{"formula": "polar orthorhombic (Pca21) ZrO2 with Y on 6.25% of the cation sites and compensating vacancies on 1.56% of the O sites, with the dopants filling adjacent cation planes in turn, normal to the polar phase's b axis", "case": "stress-free, Zr30Y2O63 cell, uniform polarization reversal through the tetragonal structure", "xc": "r²SCAN+rVV10", "volume per cation at the transition state [Å^3]": 34.24, "calculated VBM–CBM gap (at the transition state) [eV]": 4.03}
{"formula": "layered hexagonal AlN doped with 33.3 cat% Lu, held flat", "case": "lattice-matched in plane to wurtzite (0001), biaxially strained by -2%, one SQS supercell (Al₃₂Lu₁₆N₄₈)", "xc": "r²SCAN+rVV10", "V per cation [Å^3]": 22.31, "c/a axial ratio": 1.508, "σin-plane, mean (+ tensile, − compressive) [GPa]": -32.6}
{"formula": "strontium-doped ZrO₂ in the polar Pca2_1 phase, Sr on 3.12% of cation sites with compensating V_O on 1.56% of O sites", "case": "(111) layer biaxially strained by -2%, one Zr₃₁SrO₆₃ quasirandom cell, no configurational averaging", "xc": "r²SCAN+rVV10", "V per cation [Å^3]": 33.37, "mean displacement of the anions along the polar axis from the cubic fluorite positions [Å]": 0.297, "σin-plane, mean (+ tensile, − compressive) [GPa]": -7.8}
{"formula": "cadmium-doped ZrO₂ in the polar Pca2_1 phase, Cd on 3.12% of cation sites with compensating V_O on 1.56% of O sites", "case": "σ = 0, Zr₃₁CdO₆₃ SQS (one configuration), lowest path found for P reversal of 32 f.u., no constraint on the path", "xc": "r²SCAN+rVV10", "volume per cation at the transition state [Å^3]": 33.98, "calculated VBM–CBM gap (at the transition state) [eV]": 4.04}
{"formula": "Ti-doped wurtzite ZnO with Ti on 2.08% of cation sites and charge-compensating vacancies on 2.08% of cation sites", "case": "zero stress, one Zn₄₆TiO₄₈ SQS supercell, coherent switching path through the planar layered-hexagonal structure", "xc": "r²SCAN+rVV10", "volume per cation at the transition state [Å^3]": 22.42, "c/a ratio at the saddle point": 1.302, "calculated VBM–CBM gap (at the transition state) [eV]": 1.25}
{"formula": "scandium-doped HfO₂ in the polar Pca2_1 phase, Sc on 6.25% of cation sites with compensating V_O on 1.56% of O sites", "case": "(001) layer biaxially strained by 0%, one Hf₃₀Sc₂O₆₃ quasirandom cell, no configurational averaging", "xc": "r²SCAN+rVV10", "V per cation [Å^3]": 33.14, "mean displacement of the anions along the polar axis from the cubic fluorite positions [Å]": 0.273, "σin-plane, mean (+ tensile, − compressive) [GPa]": 0.1}
{"formula": "polar orthorhombic ZrO₂ (space group Pca2_1) with 3.12% of the cations replaced by Ga and 1.56% of the anions replaced by F", "case": "σ = 0, Zr₃₁GaO₆₃F SQS (one configuration), lowest path found for P reversal of 32 f.u., no constraint on the path", "xc": "r²SCAN+rVV10", "volume per cation at the transition state [Å^3]": 33.96, "calculated VBM–CBM gap (at the transition state) [eV]": 4.59}
{"formula": "polar orthorhombic (Pca21) HfO2 with Ce on 6.25% of the cation sites", "case": "clamped to the polar phase's (111) plane at +1% biaxial strain, in its own lowest orientation, one quasi-random Hf30Ce2O64 cell", "xc": "r²SCAN+rVV10", "V per cation [Å^3]": 34.03, "σin-plane, mean (+ tensile, − compressive) [GPa]": 4.0}
{"formula": "aluminum-doped Hf₀.₅Zr₀.₅O₂ in the polar Pca2_1 phase, Al on 6.25% of cation sites with compensating V_O on 1.56% of O sites", "case": "biaxially strained (0%) (111) film, single Hf₁₅Zr₁₅Al₂O₆₃ SQS, coherent polarization reversal by exchange of the polar and nonpolar spacer layers", "xc": "r²SCAN+rVV10", "remark": "the band's highest image may be no saddle; another path to the same state is lower", "volume per cation at the transition state [Å^3]": 34.49, "calculated VBM–CBM gap (at the transition state) [eV]": 4.03}
{"formula": "strontium-doped Hf₀.₇₅Zr₀.₂₅O₂ in the polar Pca2_1 phase, Sr on 3.12% of cation sites with compensating V_O on 1.56% of O sites", "case": "zero pressure, one Hf₂₃Zr₈SrO₆₃ SQS", "xc": "r²SCAN+rVV10", "V per cation [Å^3]": 33.56, "mean displacement of the anions along the polar axis from the cubic fluorite positions [Å]": 0.283}
{"formula": "orthorhombic Pca2₁ HfO₂", "case": "biaxial strain +3% in the (011) film plane, domain-wall-free switching through Pbcm with oxygen anions penetrating the cation planes", "xc": "r²SCAN+rVV10", "volume per cation at the transition state [Å^3]": 33.14, "calculated VBM–CBM gap (at the transition state) [eV]": 4.89}
{"formula": "lanthanum-doped Hf₀.₅Zr₀.₅O₂ in the polar Pca2_1 phase, La on 6.25% of cation sites with compensating V_O on 1.56% of O sites", "case": "(111) epitaxial film, biaxial strain of +1%, alloy modelled by one Hf₁₅Zr₁₅La₂O₆₃ SQS, spatially uniform switching by oxygen transit through the metal planes, via Pbcm", "xc": "r²SCAN+rVV10", "volume per cation at the transition state [Å^3]": 34.02, "calculated VBM–CBM gap (at the transition state) [eV]": 4.05}
{"formula": "orthorhombic Pca2₁ ZrO₂", "case": "(111) film, -3% biaxial strain, homogeneous switching via the tetragonal phase", "xc": "r²SCAN+rVV10", "remark": "the tetragonal structure is distorted", "volume per cation at the transition state [Å^3]": 33.30, "calculated VBM–CBM gap (at the transition state) [eV]": 4.56}
{"formula": "wurtzite GaN containing 4.17 at.% boron relative to total cations", "case": "(0001) film, biaxial strain ε = +1%, one Ga₄₆B₂N₄₈ quasirandom cell, lowest-lying unconstrained +P to −P path found, 48 f.u.", "xc": "r²SCAN+rVV10", "volume per cation at the transition state [Å^3]": 22.79, "c/a ratio at the saddle point": 1.634, "calculated VBM–CBM gap (at the transition state) [eV]": 2.25}
{"formula": "tetragonal Hf₀.₅Zr₀.₅O₂ in P42/nmc with W at 12.5% of the cation sites and cation vacancies at 6.25% of the cation sites for charge neutrality", "case": "zero pressure, one Zr₁₄Hf₁₂W₄O₆₄ SQS", "xc": "r²SCAN+rVV10", "remark": "the tetragonal cell is distorted, and is tetragonal only on average", "V per cation [Å^3]": 33.38}
{"formula": "wurtzite GaN containing 16.7 at.% yttrium relative to total cations", "case": "σ = 0, Ga₄₀Y₈N₄₈ SQS (one configuration), lowest path found for P reversal of 48 f.u., no constraint on the path", "xc": "r²SCAN+rVV10", "volume per cation at the transition state [Å^3]": 24.97, "c/a ratio at the saddle point": 1.602, "calculated VBM–CBM gap (at the transition state) [eV]": 2.04}